We ran PBEsol on Nb8Co [I4/mmm] and found that its DOS near E_F (about ±0.2 eV) is 0.892 states/eV per atom.
We ran r2SCAN on tetragonal CaFeSb2 [P4/nmm] and found that its net magnetic moment μ is 0.0 μ_B/atom.
When rhombohedral ordered Hg0.25Zn0.75Se0.75Te0.25 [R3m] is calculated with PET-OMAD-S (machine-learned potential), the lowest zone-center optical phonon frequency (negative if imaginary) is 23.94 cm-1.
When monoclinic Co2Pt2Ni3 [C2/m] (+1.6% uniaxial strain along [010]) is calculated with EAM (force field), the average volume per atom is 12 Å³/atom.
When rhombohedral Y5Ti3N8 [R-3m] is calculated with PBEsol, the formation energy per atom is -1.8 eV per atom.
We ran PBEsol on hexagonal BaAg2Si [P6_3/mmc] and found that its DOS near E_F (about ±0.2 eV) is 0.436 states/eV per atom.
When orthorhombic Mn4PdPt [Amm2] (on the lattice of Mn4PdNi) is calculated with r2SCAN (remark: doubtful), the net magnetic moment μ is 0.2 μ_B/atom.
We ran r2SCAN+D3(BJ) on Ca2Al2S5 [P-3m1] (on the lattice of Ca2Al2Se5) and found that its second-order elastic constant C44 is 4.72 GPa.
When Ti5Ru3 [P4/mmm] (+2.4% biaxial strain in the (100) plane, other dimensions held) is calculated with optB88-vdW, the computed VBM–CBM gap is 0.0 eV.
When tetragonal Ni6CoSi7 [P4/mmm] (-1% biaxial strain in the (100) plane) is calculated with r2SCAN, the average volume per atom is 11 Å³/atom.
We ran MACE-MPA-0+D3(BJ) (machine-learned potential) on rhombohedral ordered Mg0.5Hg0.5MnTe2 [R3m] (remark: not the ground state) and found that its VRH shear modulus G is 11.54 GPa, its Young's modulus (Voigt–Reuss–Hill average) is 31.53 GPa, its second-order elastic constant C11 is 60.35 GPa, its second-order elastic constant C12 is 32.86 GPa, its second-order elastic constant C13 is 26.36 GPa and its second-order elastic constant C33 is 62.50 GPa.
When tetragonal ordered MgZr0.5Ti0.5Pd2Bi2 [I-4] is calculated with PBEsol, the formation energy per atom is -0.5 eV per atom.
When MgZn5Se6 [P3m1] is calculated with MACE-MPA-0 (machine-learned potential), the bulk modulus B_0 is 55 GPa.
When V3CrN4 [R-3m] is calculated with SevenNet-l3i5 (machine-learned potential) (remark: without LO-TO splitting), the ω_max(Γ) is 567 cm-1.
We ran sX-LDA on triclinic C14H12N2O4 [P-1] (at 6 GPa) and found that its computed VBM–CBM gap is 2.9 eV.
When Rh2O3(II)-type diiron trioxide (+1% uniaxial strain along [100], other dimensions held) is calculated with HSE06, the maximum spin magnetic moment on a single atom is 4.258 Bohr magnetons. Experimentally, unstrained Fe2O3 (α, R-3c) has an ordered moment of 4.9 μB (for Fe, 4.2 K).